Computed values

| formula | space group | functional | result |
|---|---|---|---|
| Ca4SiP | No. 123 | r²SCAN | reflectance (450 nm) 30 %; reflectance (550 nm) 29 %; reflectance (633 nm) 27 %; reflectance (650 nm) 27 % |
| AgBi2Cl8 | No. 2 | r2SCAN+rVV10 | hole density of states mass 12 m_e; effective density of valence states at 300 K 1e+21 per cm³; distance to the next valence band of its spin 0.37 eV |
| YInBi | I4/mmm | r2SCAN+rVV10 | states at the Fermi level 0.46 per eV per atom |
| La2PtAs | No. 63 | r2SCAN+rVV10 | interband ε2 (3 eV) 12; interband ε2 (5 eV) 8.4 |
| W2Cr3Ge | No. 166 | r²SCAN | electrons per atom (filled shells, W 5d) 5.0; band centre from the Fermi level (filled shells, W 5d) -2.90 eV; electrons per atom (filled shells, Cr 3d) 5.2; band centre from the Fermi level (filled shells, Cr 3d) -2.55 eV; electrons per atom (filled shells, Ge 4s) 1.2; band centre from the Fermi level (filled shells, Ge 4s) -10.62 eV |
| CsC6 | No. 194 | r²SCAN | mean Bader basin volume (Cs) 39.7 Å³; mean Bader basin volume (C) 9.2 Å³ |
| MgZn17In | No. 160 | r²SCAN | resistivity times mean free path along worst axis 12.4 ×10⁻¹⁶ Ω m² |
| BaNi2As2 | No. 15 | r²SCAN | field gradient Vzz (Ba) -2.20 ×10²¹ V/m²; field gradient's asymmetry (Ba) 0.32; quadrupole coupling size (Ba) 12.6 MHz; highest NQR line (Ba) 6.40 MHz; field gradient Vzz (Ni) 2.75 ×10²¹ V/m²; field gradient's asymmetry (Ni) 0.97 |